First-principles data

r2SCAN+D3(BJ) run on Ga₄In₄Se₇Te (space group #6), Zn replacing In (Zn_{In}) (site 1 of 4), substitution level 1/8 finished: a = 6.811 Å, b = 3.932 Å, lattice parameter c = 16.34 Å, doped-site bond distance d_avg, averaged over the 4 nearest neighbours = 2.485 Å, change in cell volume per atom = -1.759 %
r2SCAN+rVV10 run on perovskite CoF₃Na, (100)-oriented surface, film 8.4 angstroms in thickness (remark: not the ground state; doubtful: it includes the strain energy of another functional's geometry) finished: surface energy per unit area = 0.8 J m⁻²
HSE06 run on Br₆Fr₂InNa (space group #225), neutral Fr interstitial (Frᵢ), 30 atoms/cell finished: theoretical max. energy gap near E_F = 2.568 eV, theoretical gap between the highest occupied and lowest unoccupied levels = 0.000 eV
rVV10 run on 2H-tungsten(IV) selenide, Ir replacing W (Ir_{W}), substitution level 1/8 finished: energy of substitution = 2.6 eV
MACE-MPA-0 (machine-learned potential) run on Cd2ZnS2Se (space group Cmc21) finished: formation energy = -0.7 eV/atom
HSE06@PBE run on PtS₆Sn₂ (space group #12) finished: theoretical E_g (direct) = 2.292 eV
PBEsol run on Al₃La₆Ni₄RuSn (space group #187), neutral Ru-on-Al antisite defect (Ru_{Al}), 30 atoms per supercell, pure elements as reference finished: energy of formation = 1.0 eV
PBEsol run on Co2HfSi2 (space group I4/mmm), Sb substituting for Co, 1 in 10 finished: DOS within ~0.4 eV of E_F = 0.566 states/eV per atom
PET-OMat-S (machine-learned potential) run on AgS₄ScZr (space group #74) finished: cell volume per atom = 22 Å^3/atom
PBEsol run on ZrTiO4 (space group P-421m), (100) surface, 9.4 Å film finished: ionisation energy = 7.5 eV
LDA run on SiBiTe3 (space group R-3), sheet, 3 layers finished: electron affinity χ = 4.1 eV
PBEsol run on Al₄GaN₂P₃ (space group #119), (100)-oriented surface, film 5.4 angstroms in thickness finished: surface energy per unit area = 1.1 J m⁻²
r2SCAN+rVV10 run on GaIn₃Mg₄ (space group #123), (110)-oriented surface, film 11.3 angstroms in thickness finished: work function Φ = 4.0 eV
HISS run on Lu2Au2In (space group P4/mbm) finished: theoretical band gap E_g = 0.0 eV
SOGGA run on CuSnZr (space group #186), (11-20)-oriented surface, film 8.8 angstroms in thickness (remark: doubtful: it includes the strain energy of another functional's geometry) finished: surface energy per unit area = 1.7 J m⁻²
PBEsol run on InScSe₃Zn (space group #11), (010)-oriented surface, film 3.9 angstroms in thickness finished: ionisation energy = 5.6 eV
HSE06 run on SeSiY₂ (space group #166), (10-10)-oriented surface, film 4.7 angstroms in thickness finished: work function Φ = 3.5 eV
HSE06 run on dinickel diphosphate (space group #12), neutral O vacancy (V_{O}) (site 1 of 3), 33 atoms per supercell, pure elements as reference (remark: not the ground state) finished: energy of formation = 3.5 eV
MS-PBEl run on Nb₂O₆Sc (space group #14), (010)-oriented surface, film 9.5 angstroms in thickness (remark: doubtful: it includes the strain energy of another functional's geometry) finished: surface energy per unit area = 0.7 J m⁻²
r2SCAN run on AuCaNSr (space group #11), Pb replacing Ca (Pb_{Ca}), substitution level 1/8 finished: a = 3.711 Å, b = 4.925 Å, lattice parameter c = 9.607 Å, doped-site bond distance d_avg, averaged over the 4 nearest neighbours = 2.438 Å, change in cell volume per atom = -0.674 %
mBEEF run on tantalum(IV) telluride, vanadium replacing Ta in a sheet, substitution level 1/12 finished: work function Φ = 5.2 eV
r2SCAN run on FrAsSe3 (space group P21) finished: a = 5.048 Å, b = 8.186 Å, lattice parameter c = 8.887 Å, mass density = 4.911 g/cm3, average nearest-neighbour interatomic distance = 2.586 Å, β (conventional cell) = 99.92 deg
PBEsol run on LaPdIn (space group P31m), neutral Pd vacancy (next to 6 In and 3 La), 27-atom cell, from the pure elements finished: energy of formation = 1.9 eV
PBEsol run on ditantalum pentoxide (space group #65), neutral Ti in an interstitial position (Tiᵢ), 28 atoms per supercell, pure elements as reference finished: energy of formation = 0.5 eV
HSE06 run on Cl₃Li₂Tl (space group #71), (010)-oriented surface, film 10.2 angstroms in thickness finished: theoretical band gap E_g = 5.0 eV
TASK run on Zr2Se3Te (space group Cm), sheet, 2 layers (remark: doubtful) finished: electron affinity χ = 4.8 eV
r2SCAN-L run on AgSe₃SrY (space group #63) finished: theoretical max. energy gap near E_F = 1.676 eV, theoretical gap between the highest occupied and lowest unoccupied levels = 1.676 eV
HSE06 run on PbSSnTe (space group #11), (010)-oriented surface, film 4.3 angstroms in thickness finished: ionisation energy = 5.1 eV
r2SCAN run on FeGa (space group #166), Pb replacing Fe (Pb_{Fe}) (site 1 of 3), substitution level 1/13 finished: a = 13.01 Å, lattice parameter c = 7.566 Å, doped-site bond distance d_avg, averaged over the 12 nearest neighbours = 2.718 Å, change in cell volume per atom = 7.018 %
HSE06 run on Hf4FeGa (space group P4/mcc), (101) surface, 8.3 Å film finished: DOS within ~0.2 eV of E_F = 0.806 states/eV per atom
r2SCAN run on Cu₄InYb (space group #216), neutral In-on-Yb antisite defect (In_{Yb}), 24 atoms/cell (remark: doubtful: the average over energy may be far from the value at the Fermi level itself, and can even change the other way) finished: DOS within ~0.4 eV of E_F = 1.654 states/eV per atom
HSE06 run on CoFeMn₂ (space group #139), (100)-oriented surface, film 6.9 angstroms in thickness (remark: doubtful: it includes the strain energy of another functional's geometry) finished: surface energy per unit area = 0.7 J m⁻²